First-principles data

crystal	symmetry	theory	formation energy from the elements [eV/atom]
SbBO3	P21/c	DFT-r2SCAN	-1.95